Calculated properties

DFT (LDA) gives HfTi₂VO₈ (Cmmm, no. 65) (-1.6% biaxial strain in the (010) plane) a maximum local spin moment of 0.788 μB, an E_strain of 11.95 meV per atom and a direction-averaged in-plane stress σ_ip (positive for tension) of -11.48 GPa.
DFT-PBEsol predicts that AuSbO₂ (P3m1, no. 156) has a volumetric mass density of 8.951 g/cm^3, a mean nearest-neighbour distance of 2.129 angstrom, a lattice parameter a of 3.831 angstrom, a c lattice constant of 5.118 angstrom and an average distance from the O site to its 4 nearest neighbors of 2.273 angstrom.
optB86b-vdW gives NbTaMo2 (Fm-3m) (-3% biaxial strain in the (001) plane) an average DOS within approximately ±0.2 eV of the Fermi level of 0.563 states/eV per atom.
r²SCAN+D3(BJ)-ATM gives Ca4GeN4 (P21/c) (+1.5% biaxial strain in the (010) plane) a CBM effective mass of 0.37 mₑ.